Simulation summary

Compound	Space group	System	Method	Remark	E_f [eV per atom]
Nb2Si3C5	R3m	-	DFT (PBEsol)	-	0.07
Mo2V2Se3Te5	Pm	2D form, 1 layer	RPBE	doubtful: it includes the strain energy of another functional's geometry	-0.32
Ag5HgSn2	Pm	-	r2SCAN meta-GGA	-	0.06
InGa4As5	R3m	-	MACE-MPA-0 (machine-learned potential)	-	-0.31